DFT results

r²SCAN+rVV10//rev-vdW-DF2 run on loss of one H atom from adsorbed CHC to the surface, forming C2* and H*, on Si-terminated WSi2(112) in the tetragonal phase (remark: not checked against measurements) finished: reaction energy with each species adsorbed separately = 1.08 eV
rev-vdW-DF2 run on CCHCHCHCCHC(a) → CHCCHCHCHC(a) + C(a) on the rhodium (211) surface (remark: not checked against measurements) finished: reaction energy with each species adsorbed separately = -0.48 eV
optB88-vdW//r²SCAN+rVV10 run on bare Cu(111), reaction [C4H9S]* + Zr(NMe2)4 → NMe2* + [C4H9S]Zr(NMe2)3* (Zr(NMe2)4 = tetrakis(dimethylamido)zirconium) at a full inhibitor layer of butanethiol (bound by BuSH → C4H9S* + ½ H2; 6.1 per nm²), 1.48 nm² cell (remark: not checked against measurements; a product has no bond to the surface, and might desorb; a surface atom is drawn up, over an unknown barrier) finished: energy of the adsorbed products relative to the separated reactants = 1.64 eV, reaction energy to the fully separated products, referenced to the separated reactants = 3.85 eV
RPBE//rev-vdW-DF2 run on CCHCH(O)CHCCC(a) → CCHCH(O)CHCC(a) + C(a) on the ruthenium (10-11) surface (remark: not checked against measurements) finished: reaction energy with each species adsorbed separately = -0.80 eV
rev-vdW-DF2 run on SiI3OCH3* → SiI2OCH3* + I* on the Si-terminated TaSi2(10-12) surface (remark: not checked against measurements; the surface itself rearranges) finished: reaction energy with each species adsorbed separately = -1.79 eV
ωB97M-V//r²SCAN+rVV10 run on methylated amorphous SiO2 with 2.8 Si-CH3/nm² and 1.4 OH/nm² (model of SiOCH), reaction O-H* + MoO2Br2 → O-MoOBr2(OH)*, 1.45 nm² supercell (remark: not checked against measurements; one patch of a glass that a learned potential made; the slab may have a lower form) finished: energy of the adsorbed products relative to the separated reactants = -0.39 eV
optB88-vdW//rev-vdW-DF2 run on the reaction HCN* → CH* + N* on Al/Sc-terminated Al3Sc(111) (remark: not checked against measurements) finished: reaction energy with each species adsorbed separately = -0.65 eV
rev-vdW-DF2 on r²SCAN+rVV10 geometries run on threefold-coordinated (sp²) amorphous BN, reaction B-N + NH3 → B-NH2 + H-N of one molecule with one B-N bond, lowest obtained in a survey of bonds of the same type (remark: the same calculation in r2SCAN+rVV10 missed its lab check on reaction energies; the glass is a bond-switching model) finished: net reaction energy E_rxn (reference: molecule in vacuum and empty glass matrix, negative values favorable) = -2.63 eV
rev-vdW-DF2//r²SCAN+rVV10 run on clean tungsten (110) surface, reaction Hf(MeCp)2Me(OMe) → Hf(MeCp)2(OMe)* + Me* (Hf(MeCp)2Me(OMe) = methoxo(methyl)bis(methylcyclopentadienyl)hafnium) at a full inhibitor layer of ethanol (bound by EtOH → C2H5O* + ½ H2; 6.7 per nm²), 1.48 nm² supercell (remark: not checked against measurements; a product has no bond to the surface, and might desorb; the inhibitors move aside, over an unknown barrier) finished: energy of the adsorbed products relative to the separated reactants = 0.69 eV
RPBE//rev-vdW-DF2 run on bond scission of adsorbed MoBr4 that gives MoBr3* and Br* on molybdenum (321) (remark: this method puts whole depositions too far uphill) finished: reaction energy with each species adsorbed separately = -0.54 eV
r²SCAN+rVV10//rev-vdW-DF2 run on SiH2Cl(ads) → SiHCl(ads) + H(ads) on CoSi(100) with mixed Co/Si termination (remark: not checked against measurements; the slab's lower magnetic state isn't used) finished: reaction energy with each species adsorbed separately = 0.28 eV
optB88-vdW//rev-vdW-DF2 run on elementary step SiBr2I2* → SiBrI2* + Br* on the Si-terminated (210) surface of TiSi (cell with b < c < a) (remark: not checked against measurements; an adsorbate has partly split) finished: reaction energy with each species adsorbed separately = -0.93 eV
r²SCAN+rVV10//rev-vdW-DF2 run on step Si2H6* + Br* → SiH3SiH2* + HBr* on the Si-terminated (112) facet of the tetragonal phase of MoSi2 (remark: not checked against measurements) finished: reaction energy with each species adsorbed separately = 0.65 eV
r²SCAN+rVV10//rev-vdW-DF2 run on the reaction cyclo[C(CH2CH3)CH2CH2CH2CH2]* → cyclo[C(CH2CH3)CH2CH2CH2CH]* + H* on Co(0001) (remark: not checked against measurements) finished: reaction energy with each species adsorbed separately = -0.95 eV
rev-vdW-DF2 run on TiBr4* + AlH2* ⟶ AlH2Br* + TiBr3* step at the Al-terminated γ-TiAl (110) slab (remark: this method puts whole depositions too far uphill; a bond is so stretched that an adsorbate may be little more than its pieces) finished: reaction energy with each species adsorbed separately = -0.15 eV
r²SCAN+rVV10//rev-vdW-DF2 run on CH3CHNCH3(ads) → CH3CNCH3(ads) + H(ads) on NiSi(111) with mixed Ni/Si termination (remark: not checked against measurements) finished: reaction energy with each species adsorbed separately = -0.07 eV